Computed values

| Crystal | Space group | System | Theory | Remark | Result |
|---|---|---|---|---|---|
| orthorhombic Sr2IrO5 | Pnma | - | r2SCAN and HSE06 | has imaginary modes | high-frequency dielectric constant 5.22; refractive index n 2.29; Δn 0.093; sub-bandgap reflectance 0.153; electronic dipole polarizability 15.1 Å³ per formula unit; largest ω_LO among the polar modes 775 cm⁻¹ |
| hexagonal CuGe | P6_3/mmc | Cu 2p XPS peak, reference: copper, in space group 225 | r2SCAN | - | core-level binding energy referenced to the Fermi level 933.54 eV; XPS chemical shift 0.84 eV; initial-state contribution to the binding energy shift 0.98 eV; final-state part of the XPS binding energy shift -0.13 eV |